DFT results

NaCl-type LaS was studied in PBE, where its formation energy equals -2.2 eV per atom. Experiment gives it a formation enthalpy of -456 kJ/mol (298 K).